r²SCAN gives NaRh₂O₄ (No. 227) (remark: the magnetic order is undecided) a net magnetic moment of 0.14 μB/atom.